formula	space group	case	method	remark	result
hafnon (HfSiO4)	-	vacancy on the Si sublattice, spin magnetic moments of 1 and 0 μB in charge states -3 and -4, respectively, metastable in charge state -4	HISS	one charge is never the lowest (negative U); this method missed its lab check	transition level above valence band (-3/-4) 3.80 eV; transition level below conduction band (-3/-4) 4.41 eV
beta-Ga2O3	-	substitutional Au on the Ga site, Wyckoff position 4i, 6-fold coordinated by O, average bond length 2.00 Å	G0W0@r2SCAN + r2SCAN relaxation energies	spin-orbit coupling matters here, and is left out; less sure for a partly filled d or f shell; the host's gap may be too narrow; not converged with the cell's size; not checked against measurements	transition level above valence band (+1/0) 2.28 eV; transition level above valence band (0/-1) 3.37 eV; transition level above valence band (-1/-2) 3.71 eV
beta-Si3N4	-	substitutional Sb on the N site, on N bonded to 3 Si at 1.74 Å on average, magnetization 0 μB per cell at charge +4 and 1 μB per cell at charge +3	r2SCAN meta-GGA	it has rearranged away from the named sites; an unsure charge correction; one charge would lose its carrier to a band; this method missed its lab check	transition level above valence band (+4/+3) -0.52 eV; transition level below conduction band (+4/+3) 5.51 eV
hexagonal GaN	-	complex formed by interstitial N and interstitial N, lowest formation energy configuration for each q	HSE06 hybrid DFT	not checked against measurements	transition level above valence band (+1/0) 2.34 eV; pressure coefficient of the transition level's height above the valence band (+1/0) -2 meV/GPa; pressure coefficient of the transition level's depth below the conduction band (+1/0) 40 meV/GPa
B1 MgO	-	magnesium divacancy, lowest formation energy configuration for each q	HSE06 hybrid DFT	the pair may not be bound; not checked against measurements	transition level above valence band (-2/-3) 2.03 eV
P_Se in free-standing monolayer 1T-SnSe2	-	-	r2SCAN+rVV10 + SOC	one charge is never the lowest in HSE06 (negative U); such values missed their lab check	transition level above valence band (0/-1) 0.55 eV; transition level below conduction band (0/-1) 0.53 eV; transition level relative to the vacuum level (0/-1) -5.75 eV
a vacancy of W in free-standing monolayer WSe2 (2H) under 2% biaxial compression	-	-	rev-vdW-DF2	such values missed their lab check	transition level above valence band (-1/-2) 1.79 eV; transition level below conduction band (-1/-2) -0.25 eV; transition level relative to the vacuum level (-1/-2) -3.44 eV
InGaZnO4	P2/m	Sn on In's site next to a vacancy of In, with its cations ordered, in its lowest form at each charge	HSEsol	not checked against measurements	transition level above valence band (-1/-2) 1.15 eV; pressure coefficient of the transition level's height above the valence band (-1/-2) -4 meV/GPa; pressure coefficient of the transition level's depth below the conduction band (-1/-2) 27 meV/GPa
zincblende SiGe	-	substitutional Hg on the Si site, ordered-alloy cell, N↑ − N↓ equivalent to 1 μB with defect charge -1 and 0 μB with defect charge -2	HSE06 hybrid DFT	-	transition level above valence band (-1/-2) 0.62 eV; transition level below conduction band (-1/-2) 0.47 eV
free-standing ML GaSe containing a same-plane V_SeV_Se divacancy	-	-	dielectric-dependent range-separated hybrid r2SCAN	such values missed their lab check	transition level above valence band (0/-1) 2.07 eV; transition level below conduction band (0/-1) 1.67 eV; transition level relative to the vacuum level (0/-1) -4.72 eV; transition level above valence band (-1/-2) 3.00 eV; transition level below conduction band (-1/-2) 0.74 eV; transition level relative to the vacuum level (-1/-2) -3.79 eV
C	Fd-3m	Mn at a substitutional site	r2SCAN with HSE06 band edges	less sure for a partly filled d or f shell; the host's gap may be too narrow; this method missed its lab check	transition level above valence band (+1/0) 1.60 eV; transition level below conduction band (+1/0) 3.70 eV; transition level above valence band (0/-1) 3.13 eV; transition level below conduction band (0/-1) 2.17 eV
alpha-Al2O3	R-3c	substitutional P on the Al site	r2SCAN with HSE06 band edges	the host's gap may be too narrow	transition level above valence band (+2/0) 4.74 eV; transition level below conduction band (+2/0) 3.37 eV; transition level above valence band (0/-1) 6.05 eV; transition level below conduction band (0/-1) 2.06 eV; transition level above valence band (-1/-2) 6.40 eV; transition level below conduction band (-1/-2) 1.71 eV
ferroelectric orthorhombic ZrO2	-	substitutional W on the Zr site	HSE06 hybrid DFT	spin-orbit coupling matters here, and is left out; less sure for a partly filled d or f shell; the host's gap may be too narrow	transition level above valence band (-1/-3) 4.95 eV; transition level below conduction band (-1/-3) 0.58 eV
B4 C1	Cm	Al in an interstitial position	DD-RSH-CAM	a lower state may be missing; a charge may not be stable; this method missed its lab check	transition level above valence band (-2/-3) 4.00 eV; transition level below conduction band (-2/-3) 0.01 eV
diamond cubic Si	Fd-3m	complex formed by N at a substitutional site and Zn at a substitutional site, lowest formation energy configuration for each q	r2SCAN meta-GGA	-	transition level above valence band (0/-1) 0.08 eV; pressure coefficient of the transition level's height above the valence band (0/-1) 13 meV/GPa; pressure coefficient of the transition level's depth below the conduction band (0/-1) -31 meV/GPa
a vacancy of W in free-standing monolayer WS2 (2H) under 2% biaxial tension	-	-	r2SCAN+rVV10	such values missed their lab check	transition level above valence band (-1/-2) 1.80 eV; transition level below conduction band (-1/-2) -0.33 eV; transition level relative to the vacuum level (-1/-2) -4.02 eV
zincblende BP	-	substitutional Ge on the P site	r2SCAN with HSE06 band edges	may be too deep; only probably shallow; this method missed its lab check	transition level above valence band (0/-1) 0.25 eV; transition level below conduction band (0/-1) 1.71 eV
4H-SiC	P63mc	interstitial Fe, in its lowest form at each charge	HSE06 hybrid DFT	not checked against measurements	transition level above valence band (+1/0) 1.96 eV; pressure coefficient of the transition level's height above the valence band (+1/0) 3 meV/GPa; pressure coefficient of the transition level's depth below the conduction band (+1/0) 0 meV/GPa
Au on Pt's site beside a vacancy of Se in free-standing monolayer 1T-PtSe2	-	-	rev-vdW-DF2	such values missed their lab check	transition level above valence band (+1/0) 0.24 eV; transition level below conduction band (+1/0) 1.07 eV; transition level relative to the vacuum level (+1/0) -5.63 eV; transition level above valence band (0/-1) 1.07 eV; transition level below conduction band (0/-1) 0.24 eV; transition level relative to the vacuum level (0/-1) -4.79 eV
S_Pt in free-standing monolayer 1T-PtS2	-	-	r2SCAN+rVV10 + SOC	such values missed their lab check	transition level above valence band (+2/+1) -0.78 eV; transition level below conduction band (+2/+1) 2.79 eV; transition level relative to the vacuum level (+2/+1) -7.38 eV; transition level above valence band (+1/0) 0.42 eV; transition level below conduction band (+1/0) 1.60 eV; transition level relative to the vacuum level (+1/0) -6.18 eV
free-standing 2H-MoS2 monolayer with As at the S site	-	-	r2SCAN+rVV10	such values missed their lab check	transition level above valence band (0/-1) 0.50 eV; transition level below conduction band (0/-1) 1.27 eV; transition level relative to the vacuum level (0/-1) -5.66 eV
cristobalite-like GeSe2	I-42d	C on Se's site	DD-RSH-CAM	-	transition level above valence band (0/-1) 0.82 eV; transition level below conduction band (0/-1) 2.07 eV; transition level above valence band (-1/-2) 1.88 eV; transition level below conduction band (-1/-2) 1.00 eV
a vacancy of Sn beside a vacancy of S in free-standing monolayer 1T-SnS2	-	-	rev-vdW-DF2	such values missed their lab check	transition level above valence band (+2/0) 0.53 eV; transition level below conduction band (+2/0) 0.96 eV; transition level relative to the vacuum level (+2/0) -6.42 eV
an extra La atom in hydrogenated amorphous silicon nitride (SiN:H) with 20% H	-	mean over cells' lowest sites	HSE06 on r2SCAN geometries	not checked against measurements; the glass is a bond-switching model; the guest binds to a flaw of the glass in some cells	transition level above valence band (+3/+1) 1.46 eV